Computed values

pristine NiAl(110), surface Ni atom (bonded to 6 Al and 4 Ni, and to Mo of the adsorbate; 0.3 Å below the adsorbate-free surface's top heavy atom) beside intact adsorbed MoCl5, surface coverage 1.08 nm⁻² by PBEsol ΔSCF on r2SCAN+rVV10 geometries (remark: its lab check passed, but had no case like this; may be in another magnetic state) -> core-level Ni 2p3/2 binding energy (from the Fermi level, calibrated to one measured line) 852.49 eV, core-level Ni 2p3/2 binding-energy shift (relative to the substrate's own line) -0.38 eV
NiSi(010) (clean surface, Pnma indexing, b = shortest axis), surface Ni atom (bonded to 4 Si, and to Cl of the adsorbate; 0.2 Å above the adsorbate-free surface's top heavy atom) beside intact adsorbed SnCl4, surface coverage 0.89 nm⁻² by PBEsol ΔSCF on r2SCAN+rVV10 geometries (remark: its lab check passed, but had no case like this; the thin slab distorts; the surface is metastable, as it has a lower form; partly dissociated, with a bond stretched by over 18%; its calibration, in a metal, may not carry over; at best metastable, as a reacted form is lower) -> core-level Ni 2p3/2 binding energy (from the Fermi level, calibrated to one measured line) 852.88 eV